Calculated properties

Task: estimate the r2SCAN result for Zr₅CuBi₃ in #193.
Answer: density 9.66 g/cc, energy relative to the most stable decomposition products -67 meV per atom, atomisation energy per atom 4.84 eV per atom and DOS at E_F 0.50 per eV per atom

Task: estimate the r2SCAN+rVV10 result for NaSn₂Te₃ in #12.
Answer: density 5.84 g/cc, energy relative to the most stable decomposition products 10 meV per atom, atomisation energy per atom 3.08 eV per atom and DOS at E_F 0.44 per eV per atom

Q: What does r2SCAN give for V₁₂RhGe₃ in #202?
A: The density is 7.30 g/cc, the energy relative to the most stable decomposition products is 5 meV per atom, the atomisation energy per atom is 4.95 eV per atom and the DOS at E_F is 1.12 per eV per atom.

Q: What does r2SCAN give for Ag₆In in #12?
A: The density is 10.09 g/cc, the energy relative to the most stable decomposition products is 2 meV per atom, the atomisation energy per atom is 2.83 eV per atom and the DOS at E_F is 0.25 per eV per atom.